Simulation summary

Task: estimate the r2SCAN + Boltzmann transport with a constant mean free path result for LaIr5 [P6/mmm] (r2SCAN structure) (remark: this method missed its lab check).
Answer: ordinary low-field Hall coefficient RH for B ∥ a at 295 K (negative for electrons) 1.31 ×10⁻¹⁰ m³/C, initial slope dρ_H/dB of the ordinary Hall resistivity at 295 K for B ∥ c (negative if electron-like) 2.03 ×10⁻¹⁰ m³/C and orientationally averaged weak-field ordinary Hall coefficient at 295 K 1.55 ×10⁻¹⁰ m³/C

Q: What does HSE06 on r2SCAN+rVV10 geometries give for Mg in place of Al at the 180° domain wall on (21-30) in wurtzite AlN (an IDB* with a kink every 2½ cells, whose step moves those kinks, at +4% biaxial strain across the polar axis, charge -1, one defect per 83 Å² of wall) (remark: not checked against measurements; uncorrected for its images' field, which can attract the wall)?
A: The Eb (wall step through the defect, easier direction) is 0.537 eV, the migration barrier for the domain-wall step through the defect, harder direction is 0.542 eV, the highest overall energy barrier for domain-wall motion past the defect in the easier direction is 0.778 eV and the overall energy barrier for the domain wall to pass the defect, harder direction is 0.833 eV.

Q: What does PBE0-D3(BJ) on r2SCAN+rVV10 geometries give for the reaction Si-O + NH3 → Si-NH2 + H-O of one molecule with one Si-O bond in a-Al2SiO5 (lowest obtained in a survey of bonds of the same type) (remark: barely checked against measurements; a learned potential made the glass; probably about 0.2 eV too low, to judge by coupled cluster on molecules; the search is unsure in glasses with a metal; the attacked bond doesn't fully break)?
A: The TS energy (relative to the isolated molecule and bare glass) is 0.50 eV.

Task: estimate the optB88-vdW//r2SCAN+rVV10 result for the reaction O-H* + HfCl4 → O-HfCl3* + HCl at a full inhibitor layer of butylphosphonic acid (bound by BuPO3H2 + OH* → PC4H10O3* + H2O; 3.3 per nm²), less one molecule per cell, on amorphous HfO2 with 6.7 OH per nm² (1.19 nm² cell) (remark: not checked against measurements; one patch of a glass that a learned potential made).
Answer: ΔEr for non-interacting reactants going to non-interacting products -1.17 eV

Task: estimate the ωB97M-V//ωB97X-D3(BJ) result for the gas-phase dissociative ionization e⁻ + PMe2(NHtBu) → PMe(NHtBu) + CH3⁺ + 2 e⁻ (remark: not checked against measurements).
Answer: minimum energy thermochemically required for the reaction at 0 K 12.72 eV

Task: estimate the HSE06 ΔSCF result for an In atom (bonded to 6 O at 2.15 to 2.33 Å; 1.0 Å into the bixbyite In2O3 from the interface) in a stack of amorphous Al2O3 on bixbyite In2O3(001) (remark: atoms' shifts narrowly missed their lab check; one small model of the interface).
Answer: core-level In 3d binding-energy shift (relative to the mean line inside the bixbyite In2O3) 0.41 eV

Task: estimate the PBEsol on HSE06 geometries result for interstitial H (charge -1; 2.2 Å into the amorphous SiO2 from the Si/SiO2 interface at the channel's upper face; nearest its centre are H at 0.0 Å, Si at 1.5 Å and O at 2.5 Å) in a stack of HfO2/SiO2 on Si(001) (remark: atoms' shifts narrowly missed their lab check; one small model of the interface; includes a wider rearrangement of the stack).
Answer: initial-state Si 2p BE with the defect minus that without it, for one atom 1.5 Å from the defect center -0.36 eV, mean defect-induced chemical shift of the oxygen 1s binding energy (initial state, 3 atoms at 2.5 Å from the defect centre) -0.05 eV, initial-state O 1s BE with the defect minus that without it, for one atom 2.6 Å from the defect center 0.00 eV, initial-state O 1s BE shift due to the defect for the atom with the lower of 2 distinct values 3.1 Å from its center -0.06 eV, defect-induced ΔEB(O 1s) (initial state, one atom 3.1 Å from the defect center, higher of 2 distinct values there) 0.05 eV and initial-state O 1s BE with the defect minus that without it, for one atom 3.2 Å from the defect center -0.13 eV

Task: estimate the HSE06//r2SCAN+rVV10 result for structurally rearranged NH2- and NH-functionalized amorphous Si3N4 with bromine in place of 2.6 NH2 groups per square nanometer (simulation cell with a 1.16 nm² cross-section parallel to the surface) (remark: one patch of a glass that a learned potential made).
Answer: E_HOMO of the slab's top half (vs. vacuum level) -6.63 eV and CBM of the slab's upper half vs. vacuum -1.20 eV

Task: estimate the HSE06 on r2SCAN+rVV10 geometries result for a substrate-free ZrO2 film 8 cation layers thick, cut parallel to the (-101) plane of the monoclinic P21/c crystal (uncapped, biaxial strain: -1.5%) (remark: not checked against measurements; the k-mesh can miss a band edge).
Answer: bulk-referenced electron affinity (average of the two surfaces) 2.33 eV

Q: What does HSE06 give for a Si dangling bond (backed by three Si, a model of the Pb1 centre) with added O near the interface of Si4O5N2 on (001)-oriented Si (1.1 Å from interface 2 on the Si side) (remark: one site in one model; a lower structure may be missing; the passivant also bonds to other atoms; a nearby site is lower; a lower state of another sort isn't counted; includes a wider rearrangement of the stack; this method missed its lab check)?
A: The +1/-1 CTL with respect to the VBM of Si is 0.06 eV.

Task: estimate the r2SCAN result for slip by 1/3[1-100] on (0001) in GaN [P63mc] (in the glide set, under 2% compressive biaxial strain in the plane).
Answer: length of the slip vector, b 1.801 Å

Q: What does HSE06 on r2SCAN geometries give for a Zn atom (bonded to 4 O; 2.82 Å from the defect) at interstitial H (charge -1; as a hydroxyl; nearest metals Zn at 2.5 Å, Ga at 2.7 Å, Zn at 2.7 Å, In at 2.8 Å and Zn at 2.8 Å) in amorphous InGaZnO4 (remark: such values missed their lab check; a learned potential made the glass; metals trap two of the electrons, and in HSE06 such forms are almost never as stable as charge +1; includes a lasting rearrangement of the glass)?
A: The ⁶⁷Zn quadrupole coupling C_Q (eQV_zz/h) is 17.5 MHz.

Task: estimate the r2SCAN on r2SCAN+rVV10 geometries result for a Br atom (bonded to Zr, and to Cu of the surface; one of 2 alike) of intact adsorbed ZrBr4 on bare Cu(111) (coverage 1.14 per nm²).
Answer: ground-state Bader charge of Br -0.56 e, Bader charge on core-ionised Br, counting the hole's positive charge 0.00 e and adsorbate's uptake of Bader electrons in response to core ionisation (overstates the charge transfer) 0.66

Q: What does dielectric-dependent range-separated hybrid r2SCAN give for free-standing monolayer 1T-SnS2 (remark: such values missed their lab check)?
A: The VBM relative to the vacuum level is -8.03 eV.

Task: estimate the HSE06 result for the B interstitial (B_{i}) in zinc blende Si0.5Ge0.5 (chemically ordered alloy, total spin moment of 0 μ_B in the +1 charge state and 1 μ_B in the 0 charge state, with the 0 state in a metastable geometry) (remark: one charge is never the lowest (negative U)).
Answer: (+1/0) level relative to the valence band maximum 1.04 eV and (+1/0) level's depth below the conduction band minimum 0.05 eV

Task: estimate the rev-vdW-DF2//r2SCAN+rVV10 result for the etch step (*Si)SiCl3 + HCl(g) → *SiH + SiCl4(g) (HCl breaking the last Si-Si back bond; once the site has reacted with 2 HCl) on silicon (100)-(2×1) with a single chlorine on each dimer atom (simulation cell with a 1.18 nm² cross-section parallel to the surface) (remark: r2SCAN+rVV10 missed its lab check on barriers; a higher saddle may lie on the way; a lower path may exist; includes the strain of a crowded layer; other bonds change too).
Answer: ΔE‡ relative to the adsorbed state 1.58 eV, energy of the transition state relative to the isolated reactants 1.43 eV, barrier for the reverse step, starting from the adsorbed products 3.25 eV and effective activation energy Ea,eff (largest uphill climb from any state to a later one, desorption included) 1.58 eV

Task: estimate the r2SCAN + a Boltzmann size-effect model result for AlRhLi2 [F-43m, no. 216] ((111) single crystal, transport along [10-1], fully diffuse surface scattering (p = 0)) (remark: not checked against measurements; its bulk resistivity comes from a calculation that missed its lab check).
Answer: line resistivity at 295 K (5 nm CD, aspect ratio 1) 25.2 micro-ohm cm, line resistivity at 295 K (10 nm CD, aspect ratio 1) 16.3 micro-ohm cm and line resistivity at 295 K (20 nm CD, aspect ratio 1) 11.7 micro-ohm cm

Task: estimate the r2SCAN+rVV10 result for bilayer 1T-PtS2 with antiparallel AbC–CbA stacking order (biaxially strained by +4%, stacking written from the bottom layer up, anion sites capitalized) (remark: not checked against measurements).
Answer: relative energy ΔE (reference: AbC AcB stacking) 122.34 meV per unit cell and d_int (distance between the layers' facing atomic planes) 3.726 Å

Task: estimate the HSE06-D3(BJ)//r2SCAN+rVV10 result for the reaction Ga (second layer) + Si (top layer) → Ga (top layer) + Si (second layer) (direct exchange between the top two layers; the two bonded atoms swap places directly, with no adatom or vacancy to help) on clean strained Si(001)-(2×1), ε∥ = +3.0% (cell cross-section 2.51 nm² parallel to the surface) (remark: not checked against measurements; a bare dimer is flat rather than buckled in some state; a structure isn't fully relaxed; its electronic state is in doubt; on this stretched face a flat dimer may be lower; other bonds change too).
Answer: reaction barrier 1.79 eV and reverse activation barrier Ea(rev) 2.31 eV

Q: What does ωB97X-D3(BJ) give for gaseous LaCl3(C2H4)⁺ (doublet, cation of: trichloro(ethylene)lanthanum)?
A: The Hirshfeld charge on La is 1.06 e, the lowest Hirshfeld partial charge on any Cl atom is -0.24 e, the maximum Hirshfeld partial charge among the Cl atoms is -0.04 e, the Hirshfeld partial charge on the coordinated ethylene is 0.45 e, the Hirshfeld spin population on the La atom is 0.02 and the minimum Hirshfeld spin population on any Cl atom is 0.00.

Q: What does transition-state theory with Eckart tunneling on ωB97M-V//ωB97X-D3(BJ) give for the metathesis reaction Si(OCH3)4 + BH3 → SiH(OCH3)3 + BH2OCH3 in the gas phase (remark: not checked against measurements; overstated, as the saddle lies below the reactants)?
A: The log10 k at 100 °C (high-pressure limit, k in cm³ molecule⁻¹ s⁻¹) is -16.1, the log10 k at 200 °C (high-pressure limit, k in cm³ molecule⁻¹ s⁻¹) is -15.6, the log10 k at 300 °C (high-pressure limit, k in cm³ molecule⁻¹ s⁻¹) is -15.3 and the log10 k at 400 °C (high-pressure limit, k in cm³ molecule⁻¹ s⁻¹) is -15.0.

Q: What does PBE0-D3(BJ)/SMD//B3LYP-D4 give for the silicon nitride wet-etch step in which water, aided by NH3, cleaves the Si-N bond of the model cluster Si(OH)3-N(SiH3)2 in aqueous solution (3 extra explicit H2O, [etchant] = 1 M, associative alternative to the lowest pathway found) (remark: this method missed its lab check; ωB97M-V's Si-N barriers are far below those from measured etch rates)?
A: The Δ‡G at 25 °C (greatest increase from the reactants or any preceding local minimum) is 74.5 kJ mol⁻¹.

Task: estimate the transition-state theory on r2SCAN+rVV10 result for the reaction O-H* + SiH2I2 → O-SiH2I* + HI (first ligand exchange) on α-cristobalite SiO2(101) with 4.9 single silanols per nm² (1.63 nm² cell) (remark: this method missed its lab check on barriers).
Answer: log10 of the rate constant in s⁻¹ from the adsorbed state at 300 °C 5.9 and log10 of the rate constant in s⁻¹ from the adsorbed state at 400 °C 6.7

Task: estimate the ωB97M-V//PBE0-D3(BJ) result for the gas-phase reaction Zr(nPr)Cl3 → ZrHCl3 + propene (remark: not checked against measurements; the saddle lies below the separated products).
Answer: ΔH‡_298K for a single step 105.7 kJ mol⁻¹, single-step Gibbs free energy barrier at 298 K and 1 bar 109 kJ mol⁻¹, single-step Gibbs free energy barrier at 500 K and 1 bar 111 kJ mol⁻¹ and single-step Gibbs free energy barrier at 700 K and 1 bar 113 kJ mol⁻¹

Q: What does B3LYP-D4/C-PCM with no outer waters give for aqueous [FeCl6]³⁻ (octahedral, sextet)?
A: The highest vibrational wavenumber in the harmonic approximation is 243 cm⁻¹.

Q: What does DD-RSH-CAM give for the F interstitial (F_{i}) in wurtzite CdS?
A: The F–S nearest-neighbour bond length for charge +1 is 1.61 Å and the F–Cd nearest-neighbour bond length for charge -1 is 2.31 Å.

Q: What does PBE0-D3(BJ)//ωB97X-D3(BJ) give for the gas-phase dissociative ionization e⁻ + GeCl2(NMe2)2 → GeCl2(NMe2)⁺ + NMe2 + 2 e⁻ (remark: not checked against measurements)?
A: The minimum energy thermochemically required for the reaction at 0 K is 10.23 eV.

Task: estimate the HSE06 ΔSCF on r2SCAN+rVV10 geometries result for a surface O atom (bonded to H and 2 Al; donating an H bond to O; 2.5 Å below the adsorbate-free surface's top heavy atom) beside reacted SiHCl3 (split into Cl2H2OSi (with OH from the slab, with no bond to the surface) and Cl (on Al)) on amorphous Al2O3 with 7.2 OH per nm² (coverage 0.90 per nm²) (remark: its lab check passed, but had no case like this; one small patch, and a learned potential made the glass; the surface is metastable, as it has a lower form; other products may be lower).
Answer: EB(O 1s) (adsorbate-free surface E_vac = 0, calibrated to one experimental line) 537.78 eV and ΔEB(O 1s) relative to the substrate line 1.79 eV

Q: What does LDA give for wurtzite AlN with In on 33.3% of the cation sites ((0001) film at +2% biaxial strain, one quasi-random Al32In16N48 cell, single domain) (remark: not checked against measurements)?
A: The second-order elastic constant C11 is 296 GPa, the second-order elastic constant C12 is 108 GPa, the second-order elastic constant C13 is 103 GPa, the second-order elastic constant C33 is 286 GPa and the second-order elastic constant C44 is 90 GPa.

Q: What does RPBE//r2SCAN+rVV10 give for the etch step (*Ge)(*GeH)2GeH + HBr(g) → (*Ge)(*GeH)2GeBr + H2(g) (HBr replacing H) on H-terminated Ge(110) (one H per surface Ge atom) (computational cell spanning 1.36 nm² in the surface plane) (remark: not checked against measurements; includes a rearrangement after desorption)?
A: The desorption energy of the gas-phase product is -0.82 eV.

Q: What does scalar-relativistic LDA give for an isolated system of one neutral beryllium atom and one neutral tin atom (state: lowest found, energy reference: free atoms) (remark: not checked against measurements)?
A: The two-body interaction energy at 0.125 Å separation is 9138.0 eV, the two-body interaction energy at 0.15 Å separation is 6659.1 eV, the two-body interaction energy at 0.2 Å separation is 3952.0 eV, the two-body interaction energy at 0.25 Å separation is 2509.9 eV, the two-body interaction energy at 0.3 Å separation is 1655.5 eV and the two-body interaction energy at 0.35 Å separation is 1134.5 eV.

Q: What does HSE06 (relaxed in HSE06) give for the N dopant at the O site of amorphous In-Ga-O with cation ratio In:Ga = 3:1 (fourfold oxygen site, In–O bonds of 2.15, 2.16, 2.17 and 2.21 Å before substitution, εF at the CBM, ½N2 and ½O2 as references) (remark: a learned potential made the glass; not checked against measurements, and a related check on crystals missed; one site in one model; includes a lasting rearrangement of the glass)?
A: The charged-state formation energy (q = +1) is 5.99 eV.